Crystal & Symmetry & System & Theory & Remark & Surface formation energy [J/m2] \\
\hline
(100)-oriented Cr$_{3}$Pd$_{7}$ surface & No. 12 & 13.5 Å thick layer & DFT (r2SCAN) & not the ground state & 1.7 \\